DFT results

At the r²SCAN molecular dynamics level, the recoil ejection of H from the surface of Si(110), with one H on each top Si atom, then modified (added H: 6.4 per nm²) (kick along the outward normal to the H atom, which has 1 H-Si bond to the surface and is outermost, 1.25 nm² cell at 0 K) (remark: not checked against measurements) shows an est. post-escape outward K.E. of H (recoil energy 4.058 eV) of 0.11 eV and an est. post-escape outward K.E. of H (recoil energy 5.649 eV) of 1.75 eV.